We ran harmonic transition-state theory on r²SCAN+rVV10//rev-vdW-DF2 on the reaction Ir(EtCp)(cod)* → Ir(cod)* + (EtCp)* on Ir(111) precovered with 5.6 CO per nm² (1.61 nm² cell, cod: 1,5-cyclooctadiene) (remark: the same calculation in rev-vdW-DF2 missed its lab check on clean surfaces' barriers; the barrier may be too high, as the path starts above the reactants' lowest state; any barrier to entering the layer is left out; DFT didn't follow the whole path; may be too fast, as any rise to the separated fragments isn't counted) and found that its log10 of the unblocked reaction probability per gas-surface encounter at 300 °C (no blocking by the layer) is -1.4.
We ran harmonic transition-state theory on r²SCAN+rVV10//rev-vdW-DF2 on the surface reaction Zn(C2H5)2* → Zn(C2H5)* + C2H5* on the (110) facet of Mo precovered with 2.3 acac nm⁻² (1.75 nm² cell, acac: acetylacetonate) (remark: the same calculation in rev-vdW-DF2 missed its lab check on clean surfaces' barriers; the layer has a lower arrangement that the search missed; may be too fast, as any rise to the separated fragments isn't counted) and found that its log10 of the unblocked reaction probability per gas-surface encounter at 300 °C (no blocking by the layer) is 0.0.